Calculated properties

| formula | functional | result |
|---|---|---|
| CH₃C(O)₂CHC(CH₂)O adsorbed on the Ru (10-15) facet | rev-vdW-DF2 | net Bader charge on the adsorbate -1.62 e; work function change on adsorption (one adsorbate per 1.35 nm²) -0.25 eV; highest harmonic wavenumber of the adsorbate 3089 cm-1 |
| CCHC(O)CHCC adsorbed on the Mo (110) facet | rev-vdW-DF2 | net Bader charge on the adsorbate -2.80 e; work function change on adsorption (one adsorbate per 1.12 nm²) -0.20 eV; highest harmonic wavenumber of the adsorbate 3088 cm-1 |